* Br2FInMn in P4/mmm: r2SCAN+U+rVV10 volume per atom 23.9 Å³/atom
* Co5IrTe12 (cobalt iridium telluride) in C2/m: r2SCAN+rVV10 volume per atom 23.4 Å³/atom
* Mg-Ni-Au compound MgNiAu2 in P4/mmm: r2SCAN volume per atom 15.2 Å³/atom
* Cu-Au-Al compound Cu2Au8Al3 in Cmmm: r2SCAN volume per atom 17.1 Å³/atom